Relaxed structures from a DFT study of interstitial Ag at the perfect screw dislocation in Ge (Fd-3m)

They can include metastable forms and reference structures, such as a clean host or a free molecule. Learned potentials proposed many of the starting structures, and made any amorphous part.

The defect in the dipole's cell (AgGe576, charge +1), relaxed in r2SCAN:
577
Lattice="21.2816 -19.7002 2.0054 20.7081 19.7002 -2.014 0 0 16.0607" pbc="T T T"
Ge 30.171 10.247 -1.004
Ge 27.837 9.474 -0.772
Ge 13.865 6.897 -0.662
Ge 13.87 9.356 -0.728
Ge 25.521 6.19 -0.561
Ge 16.187 10.199 -0.585
Ge 23.174 10.279 -0.568
Ge 16.187 12.66 -0.551
Ge 25.487 13.584 -0.608
Ge 18.553 6.131 -0.49
Ge 20.867 6.976 -0.479
Ge 20.857 9.435 -0.524
Ge 23.167 12.74 -0.516
Ge 18.502 13.5 -0.474
Ge 18.585 3.674 -0.343
Ge 18.477 15.958 -0.337
Ge 20.782 16.816 -0.314
Ge 20.715 19.271 -0.055
Ge 14.188 -0.481 0.048
Ge 16.445 0.372 -0.033
Ge 40.805 0.398 0.008
Ge 5.838 0.465 0.085
Ge 25.746 -3.671 0.408
Ge 14.113 -2.945 0.373
Ge 5.713 2.913 0.373
Ge 36.067 3.617 0.397
Ge 28.07 -2.831 0.548
Ge 33.747 2.749 0.521
Ge 8.046 3.663 0.628
Ge 11.824 -6.302 0.746
Ge 11.834 -3.882 0.667
Ge 8.044 6.142 0.731
Ge 30.452 -6.978 0.866
Ge 31.351 6.963 0.875
Ge 10.358 9.412 1.006
Ge 31.356 9.426 0.95
Ge 9.471 -6.992 1.083
Ge 10.359 6.944 1.088
Ge 32.759 -6.163 1.22
Ge 29.001 6.255 1.211
Ge 12.692 10.191 1.228
Ge 32.762 -3.663 1.313
Ge 28.988 3.825 1.279
Ge 26.675 10.285 1.284
Ge 26.673 12.753 1.346
Ge 7.064 -2.782 1.438
Ge 12.752 2.791 1.403
Ge 15.05 6.099 1.394
Ge 17.362 9.394 1.438
Ge 24.349 9.466 1.422
Ge 15.01 13.478 1.442
Ge 15.07 3.637 1.548
Ge 22.039 6.162 1.536
Ge 17.37 6.935 1.49
Ge 24.354 7.006 1.457
Ge 19.679 10.236 1.482
Ge 19.67 12.694 1.527
Ge 21.983 13.539 1.517
Ge 4.75 -3.648 1.562
Ge 35.104 -2.944 1.586
Ag 31.588 -0.484 1.614
Ge 26.704 2.914 1.588
Ge 10.753 -0.574 1.673
Ge 19.758 2.85 1.7
Ge 22.064 3.702 1.676
Ge 21.951 15.996 1.661
Ge 34.946 -0.498 1.892
Ge 26.657 0.455 1.926
Ge 17.537 -0.461 2.035
Ge 24.391 -0.405 1.997
Ge 2.289 0.433 1.988
Ge 12.97 0.363 1.962
Ge 19.837 0.396 1.982
Ge 37.283 0.377 1.99
Ge 6.974 -0.347 2.114
Ge 20.038 -16.846 2.275
Ge 22.345 -15.991 2.296
Ge 22.233 -3.706 2.303
Ge 17.592 -2.918 2.277
Ge 24.54 -2.854 2.348
Ge 22.319 -13.532 2.433
Ge 19.951 -7.008 2.438
Ge 22.266 -6.165 2.449
Ge 15.284 -3.762 2.382
Ge 37.25 2.824 2.356
Ge 4.543 3.733 2.386
Ge 17.653 -12.773 2.475
Ge 24.634 -12.692 2.509
Ge 17.644 -10.311 2.527
Ge 24.631 -10.231 2.543
Ge 19.963 -9.468 2.483
Ge 15.298 -6.219 2.522
Ge 15.33 -13.613 2.567
Ge 26.951 -6.926 2.62
Ge 10.624 -2.899 2.613
Ge 12.983 -9.503 2.735
Ge 26.949 -9.386 2.684
Ge 12.986 -7.053 2.74
Ge 29.306 -3.65 2.692
Ge 32.553 3.632 2.667
Ge 29.29 -6.13 2.813
Ge 9.199 2.999 2.761
Ge 32.542 6.105 2.804
Ge 9.103 0.59 3.047
Ge 30.174 10.259 3.016
Ge 33.977 -7.051 3.223
Ge 8.298 -6.136 3.162
Ge 30.197 3.029 3.225
Ge 11.548 6.106 3.167
Ge 8.314 -3.662 3.282
Ge 30.036 0.624 3.336
Ge 11.551 3.635 3.312
Ge 27.843 7.009 3.28
Ge 13.864 9.39 3.287
Ge 27.844 9.472 3.267
Ge 31.6 -2.834 3.376
Ge 13.871 6.924 3.357
Ge 16.189 10.206 3.428
Ge 23.17 10.271 3.445
Ge 25.482 13.572 3.394
Ge 18.545 6.123 3.522
Ge 25.521 6.195 3.461
Ge 20.86 6.969 3.531
Ge 20.853 9.429 3.487
Ge 16.182 12.665 3.46
Ge 23.164 12.731 3.495
Ge 18.497 13.508 3.541
Ge 36.283 -3.762 3.591
Ge 3.545 -2.844 3.629
Ge 16.261 2.81 3.615
Ge 25.536 3.737 3.592
Ge 38.59 -2.918 3.692
Ge 23.232 2.885 3.706
Ge 18.573 3.663 3.667
Ge 18.475 15.968 3.68
Ge 20.779 16.82 3.705
Ge 38.525 -0.461 3.937
Ge 27.894 -0.393 3.937
Ge 3.38 -0.4 3.982
Ge 21.001 -0.43 4.018
Ge 16.306 0.364 3.987
Ge 23.284 0.431 3.987
Ge 40.83 0.397 3.987
Ge 20.698 19.274 3.982
Ge 13.987 -0.497 4.097
Ge 33.952 0.378 4.061
Ge 5.637 0.452 4.064
Ge 23.52 -16.814 4.275
Ge 18.86 -16.033 4.317
Ge 18.759 -3.739 4.302
Ge 21.065 -2.885 4.278
Ge 18.786 -6.197 4.439
Ge 25.726 -3.664 4.427
Ge 14.11 -2.945 4.387
Ge 5.712 2.915 4.389
Ge 36.071 3.645 4.433
Ge 18.829 -13.573 4.461
Ge 25.806 -13.51 4.519
Ge 21.147 -12.729 4.45
Ge 21.136 -10.269 4.493
Ge 23.455 -9.429 4.535
Ge 16.471 -7.037 4.517
Ge 23.444 -6.968 4.483
Ge 14.164 -12.794 4.626
Ge 16.477 -9.497 4.551
Ge 25.763 -6.128 4.582
Ge 11.777 -3.695 4.643
Ge 28.047 -2.823 4.558
Ge 31.753 -0.548 4.569
Ge 33.752 2.807 4.586
Ge 28.127 -12.695 4.693
Ge 14.161 -10.338 4.692
Ge 28.128 -10.237 4.707
Ge 11.779 -6.174 4.748
Ge 7.991 3.851 4.683
Ge 8 6.271 4.761
Ge 30.466 -6.992 4.888
Ge 31.355 6.945 4.885
Ge 30.457 -9.455 4.961
Ge 10.363 9.419 5.022
Ge 31.355 9.413 4.961
Ge 9.464 -6.974 5.109
Ge 10.355 6.958 5.096
Ge 32.819 -6.294 5.216
Ge 29.034 6.165 5.249
Ge 32.848 -3.867 5.303
Ge 12.694 10.196 5.27
Ge 26.657 10.307 5.295
Ge 7.073 -2.823 5.418
Ge 12.762 2.752 5.449
Ge 29.027 3.689 5.358
Ge 15.049 6.083 5.405
Ge 24.342 9.466 5.438
Ge 26.656 12.764 5.364
Ge 22.031 6.165 5.55
Ge 17.368 6.929 5.505
Ge 24.345 7.006 5.473
Ge 17.362 9.391 5.451
Ge 19.68 10.235 5.495
Ge 19.673 12.696 5.537
Ge 15.019 13.472 5.466
Ge 21.989 13.543 5.528
Ge 4.755 -3.668 5.562
Ge 35.125 -2.937 5.607
Ge 26.701 2.915 5.609
Ge 15.078 3.616 5.566
Ge 9.07 0.543 5.687
Ge 19.75 2.852 5.711
Ge 22.055 3.707 5.688
Ge 21.961 16.004 5.672
Ge 35.203 -0.477 5.949
Ge 26.777 0.467 5.937
Ge 17.533 -0.463 5.999
Ge 6.854 -0.395 5.978
Ge 24.474 -0.401 6.018
Ge 19.816 0.396 5.968
Ge 37.457 0.376 6.018
Ge 12.851 0.318 6.126
Ge 2.29 0.43 6.051
Ge 20.044 -16.85 6.283
Ge 22.351 -16.001 6.306
Ge 22.236 -3.7 6.323
Ge 17.583 -2.918 6.283
Ge 22.324 -13.542 6.445
Ge 15.279 -3.767 6.4
Ge 24.546 -2.848 6.377
Ge 37.282 2.819 6.364
Ge 4.54 3.732 6.398
Ge 17.659 -12.76 6.495
Ge 24.64 -12.701 6.524
Ge 17.648 -10.3 6.545
Ge 19.966 -9.461 6.502
Ge 19.954 -7.002 6.458
Ge 15.298 -6.225 6.529
Ge 22.269 -6.159 6.467
Ge 15.34 -13.596 6.598
Ge 24.629 -10.243 6.557
Ge 26.944 -6.967 6.629
Ge 9.2 2.866 6.629
Ge 12.977 -9.502 6.719
Ge 26.955 -9.431 6.692
Ge 12.976 -7.042 6.704
Ge 29.267 -3.691 6.691
Ge 32.508 3.633 6.717
Ge 29.271 -6.159 6.824
Ge 10.625 -3.028 6.777
Ge 32.524 6.109 6.833
Ge 30.17 10.248 7.026
Ge 31.771 -0.677 7.149
Ge 10.723 -0.619 7.061
Ge 8.276 -6.132 7.187
Ge 11.527 6.1 7.174
Ge 33.983 -7.048 7.284
Ge 8.274 -3.663 7.33
Ge 31.626 -3.089 7.253
Ge 11.51 3.626 7.296
Ge 27.826 7.034 7.255
Ge 13.872 9.351 7.298
Ge 27.834 9.483 7.257
Ge 30.197 2.868 7.369
Ge 13.866 6.893 7.366
Ge 16.189 10.194 7.444
Ge 25.485 13.586 7.42
Ge 18.551 6.132 7.539
Ge 25.517 6.192 7.47
Ge 20.855 9.437 7.505
Ge 23.172 10.281 7.461
Ge 16.191 12.654 7.477
Ge 23.165 12.742 7.514
Ge 36.294 -3.772 7.603
Ge 3.566 -2.846 7.635
Ge 16.278 2.82 7.642
Ge 25.527 3.734 7.613
Ge 20.865 6.977 7.55
Ge 18.504 13.499 7.557
Ge 38.595 -2.918 7.719
Ge 23.22 2.886 7.715
Ge 18.583 3.675 7.686
Ge 18.483 15.957 7.695
Ge 20.786 16.815 7.718
Ge 33.898 0.32 7.929
Ge 38.559 -0.466 8.002
Ge 3.517 -0.398 8.006
Ge 20.964 -0.43 8.015
Ge 27.839 -0.406 8.036
Ge 16.444 0.374 7.995
Ge 23.259 0.43 7.969
Ge 40.832 0.401 8.031
Ge 20.721 19.27 7.979
Ge 14.187 -0.481 8.077
Ge 5.836 0.464 8.114
Ge 23.515 -16.813 8.3
Ge 18.877 -16.024 8.329
Ge 18.749 -3.734 8.314
Ge 21.054 -2.884 8.291
Ge 30.045 0.552 8.337
Ge 25.739 -3.677 8.441
Ge 14.113 -2.945 8.403
Ge 5.712 2.912 8.402
Ge 36.079 3.623 8.432
Ge 18.841 -13.568 8.473
Ge 25.807 -13.511 8.543
Ge 21.154 -12.726 8.461
Ge 21.141 -10.269 8.506
Ge 23.457 -9.43 8.549
Ge 16.462 -7.036 8.534
Ge 23.445 -6.971 8.498
Ge 18.777 -6.194 8.454
Ge 14.148 -12.78 8.646
Ge 16.471 -9.495 8.569
Ge 25.765 -6.139 8.592
Ge 28.056 -2.833 8.587
Ge 33.765 2.758 8.562
Ge 14.144 -10.311 8.706
Ge 11.834 -3.882 8.697
Ge 8.045 3.66 8.658
Ge 28.121 -12.678 8.761
Ge 28.123 -10.225 8.754
Ge 11.824 -6.301 8.777
Ge 8.043 6.138 8.761
Ge 30.463 -6.993 8.901
Ge 31.348 6.969 8.907
Ge 30.46 -9.458 8.98
Ge 10.359 9.404 9.039
Ge 31.357 9.43 8.981
Ge 9.47 -6.991 9.113
Ge 10.358 6.938 9.12
Ge 28.995 6.276 9.241
Ge 32.791 -6.227 9.255
Ge 28.984 3.854 9.315
Ge 12.699 10.165 9.266
Ge 26.671 10.294 9.313
Ge 32.81 -3.766 9.35
Ge 12.751 2.792 9.433
Ge 15.049 6.101 9.426
Ge 26.671 12.759 9.375
Ge 7.062 -2.781 9.468
Ge 17.369 6.934 9.521
Ge 24.35 7.009 9.486
Ge 17.362 9.393 9.47
Ge 24.347 9.469 9.452
Ge 19.678 10.236 9.514
Ge 15.017 13.463 9.475
Ge 21.982 13.539 9.549
Ge 4.747 -3.647 9.591
Ge 35.124 -2.958 9.617
Ge 26.706 2.913 9.618
Ge 15.069 3.639 9.579
Ge 22.036 6.164 9.566
Ge 19.669 12.694 9.559
Ge 10.752 -0.573 9.702
Ge 19.755 2.851 9.731
Ge 22.06 3.705 9.707
Ge 21.95 15.996 9.695
Ge 35.062 -0.506 9.917
Ge 24.369 -0.406 10.027
Ge 2.293 0.432 10.02
Ge 12.969 0.363 9.993
Ge 19.827 0.398 10.014
Ge 26.628 0.449 9.951
Ge 37.356 0.37 10.017
Ge 17.53 -0.46 10.067
Ge 6.971 -0.347 10.145
Ge 20.046 -16.845 10.303
Ge 22.35 -15.99 10.326
Ge 22.229 -3.708 10.333
Ge 17.59 -2.917 10.308
Ge 15.283 -3.762 10.413
Ge 24.534 -2.853 10.377
Ge 37.27 2.819 10.383
Ge 4.543 3.732 10.417
Ge 22.321 -13.532 10.462
Ge 17.658 -12.769 10.506
Ge 24.635 -12.693 10.539
Ge 19.964 -9.467 10.513
Ge 19.95 -7.008 10.469
Ge 22.265 -6.165 10.479
Ge 15.338 -13.61 10.6
Ge 17.646 -10.309 10.558
Ge 24.631 -10.233 10.573
Ge 26.951 -6.935 10.647
Ge 15.298 -6.218 10.553
Ge 10.623 -2.898 10.643
Ge 26.948 -9.392 10.713
Ge 29.304 -3.67 10.713
Ge 32.55 3.646 10.689
Ge 12.984 -9.501 10.765
Ge 12.986 -7.051 10.771
Ge 29.289 -6.143 10.839
Ge 9.198 2.999 10.793
Ge 32.546 6.114 10.833
Ge 30.079 0.604 10.941
Ge 30.173 10.264 11.045
Ge 9.101 0.589 11.078
Ge 8.297 -6.134 11.192
Ge 30.2 3.011 11.235
Ge 11.548 6.104 11.2
Ge 33.992 -7.088 11.264
Ge 8.313 -3.66 11.312
Ge 31.632 -2.948 11.337
Ge 11.551 3.634 11.345
Ge 27.835 7.03 11.303
Ge 13.865 9.387 11.331
Ge 27.84 9.486 11.296
Ge 13.871 6.921 11.396
Ge 25.482 13.572 11.426
Ge 25.519 6.199 11.489
Ge 20.853 9.429 11.519
Ge 16.19 10.203 11.463
Ge 23.17 10.271 11.476
Ge 16.183 12.661 11.497
Ge 23.164 12.731 11.527
Ge 36.293 -3.78 11.619
Ge 16.261 2.812 11.647
Ge 25.533 3.74 11.615
Ge 18.544 6.124 11.554
Ge 20.86 6.97 11.563
Ge 18.496 13.507 11.577
Ge 38.595 -2.923 11.726
Ge 3.545 -2.845 11.662
Ge 23.23 2.888 11.735
Ge 18.572 3.664 11.699
Ge 18.472 15.967 11.718
Ge 20.777 16.819 11.74
Ge 27.967 -0.351 11.902
Ge 38.547 -0.466 11.981
Ge 3.378 -0.401 12.018
Ge 20.993 -0.429 12.05
Ge 16.305 0.366 12.021
Ge 23.272 0.434 12.015
Ge 34.019 0.378 12.015
Ge 40.844 0.395 12.029
Ge 20.695 19.272 12.027
Ge 31.818 -0.606 12.129
Ge 13.986 -0.496 12.129
Ge 5.636 0.452 12.098
Ge 23.521 -16.815 12.307
Ge 18.872 -16.03 12.347
Ge 18.759 -3.738 12.333
Ge 21.064 -2.884 12.308
Ge 25.739 -3.651 12.447
Ge 14.11 -2.944 12.418
Ge 5.711 2.915 12.421
Ge 18.836 -13.571 12.491
Ge 25.805 -13.511 12.55
Ge 21.152 -12.726 12.481
Ge 21.139 -10.265 12.523
Ge 16.473 -7.035 12.548
Ge 23.449 -6.963 12.512
Ge 18.787 -6.196 12.47
Ge 36.082 3.644 12.454
Ge 16.479 -9.494 12.582
Ge 23.458 -9.425 12.565
Ge 25.769 -6.119 12.607
Ge 28.057 -2.788 12.562
Ge 33.767 2.801 12.586
Ge 14.167 -12.789 12.655
Ge 28.126 -12.698 12.724
Ge 14.164 -10.334 12.722
Ge 28.125 -10.242 12.737
Ge 11.777 -3.693 12.674
Ge 7.99 3.852 12.715
Ge 11.779 -6.171 12.778
Ge 7.999 6.271 12.792
Ge 30.461 -7.002 12.916
Ge 31.356 6.956 12.908
Ge 30.454 -9.462 12.991
Ge 31.356 9.42 12.989
Ge 9.464 -6.97 13.139
Ge 10.354 6.959 13.128
Ge 10.361 9.42 13.054
Ge 32.818 -6.322 13.244
Ge 32.83 -3.905 13.309
Ge 29.021 3.712 13.334
Ge 29.032 6.179 13.258
Ge 12.688 10.206 13.312
Ge 26.658 10.307 13.33
Ge 7.074 -2.823 13.45
Ge 15.049 6.082 13.441
Ge 26.657 12.763 13.397
Ge 12.762 2.752 13.481
Ge 17.368 6.928 13.538
Ge 24.346 7.006 13.503
Ge 17.363 9.391 13.485
Ge 24.343 9.465 13.469
Ge 19.681 10.234 13.527
Ge 15.013 13.474 13.5
Ge 4.755 -3.668 13.594
Ge 35.105 -2.966 13.621
Ge 26.705 2.92 13.629
Ge 15.078 3.615 13.6
Ge 22.032 6.165 13.581
Ge 19.674 12.694 13.57
Ge 21.99 13.542 13.56
Ge 9.07 0.543 13.719
Ge 19.751 2.852 13.742
Ge 22.056 3.708 13.718
Ge 21.962 16.002 13.705
Ge 26.802 0.47 13.913
Ge 17.534 -0.463 14.032
Ge 35.176 -0.509 13.955
Ge 6.855 -0.395 14.01
Ge 24.489 -0.398 14.027
Ge 19.818 0.397 14.003
Ge 37.433 0.365 14.045
Ge 2.288 0.43 14.09
Ge 12.851 0.318 14.158
Ge 20.048 -16.851 14.316
Ge 22.353 -16.001 14.338
Ge 17.584 -2.917 14.314
Ge 15.28 -3.766 14.431
Ge 22.243 -3.697 14.351
Ge 24.555 -2.844 14.399
Ge 37.276 2.811 14.392
Ge 4.54 3.733 14.43
Ge 22.326 -13.541 14.477
Ge 17.662 -12.758 14.524
Ge 19.968 -9.459 14.532
Ge 19.957 -7 14.488
Ge 22.274 -6.156 14.496
Ge 15.344 -13.595 14.624
Ge 24.64 -12.7 14.555
Ge 17.651 -10.299 14.575
Ge 24.629 -10.241 14.588
Ge 15.299 -6.223 14.559
Ge 12.978 -9.498 14.748
Ge 26.955 -9.429 14.721
Ge 12.977 -7.039 14.734
Ge 26.943 -6.963 14.654
Ge 29.257 -3.679 14.691
Ge 31.694 -0.636 14.709
Ge 9.2 2.867 14.66
Ge 32.537 3.653 14.72
Ge 29.266 -6.148 14.845
Ge 10.625 -3.028 14.807
Ge 32.531 6.124 14.853
Ge 10.723 -0.619 15.093
Ge 8.276 -6.132 15.218
Ge 31.604 -3.026 15.208
Ge 11.527 6.101 15.206
Ge 33.971 -7.032 15.327
Ge 30.21 2.949 15.336
Ge 11.51 3.627 15.327
Ge 27.833 7.023 15.283
Ge 8.275 -3.663 15.361
Ge 36.275 -3.769 15.631
Ge 25.532 3.732 15.636
Ge 3.566 -2.847 15.667
Ge 16.28 2.818 15.673
Ge 23.226 2.886 15.743
Ge 38.579 -2.918 15.752
Ge 33.781 0.31 15.886
Ge 30.015 0.583 15.949
Ge 38.52 -0.465 16.043
Ge 3.52 -0.399 16.039
Ge 20.981 -0.429 16.044
Ge 27.821 -0.409 16.047
Ge 23.283 0.43 15.992
Ge 23.514 -16.813 16.333
Ge 18.754 -3.732 16.344
Ge 21.06 -2.882 16.32
Ge 18.872 -16.029 16.359
Ge 18.838 -13.571 16.503
Ge 21.153 -12.727 16.492
Ge 21.141 -10.268 16.537
Ge 23.448 -6.968 16.528
Ge 18.78 -6.191 16.484
Ge 25.808 -13.509 16.575
Ge 16.474 -9.492 16.598
Ge 23.459 -9.427 16.579
Ge 16.464 -7.033 16.564
Ge 25.769 -6.134 16.62
Ge 14.154 -12.771 16.671
Ge 14.147 -10.305 16.734
Ge 28.121 -12.673 16.791
Ge 28.122 -10.219 16.784
Ge 30.459 -9.447 17.009
